Computed values

At the DFT (r2SCAN) level, AlGa$_3$AsSb$_2$P (Pm) shows a V/N of 25.0 Å³ per atom. According to DFT-PBEsol, ZnAuBa$_4$ (P4/mmm) (fixed Ba$_4$CuZn cell) has a mean density of states in a window of roughly ±0.2 eV centred on E$_F$ of 1.069 states/eV per atom.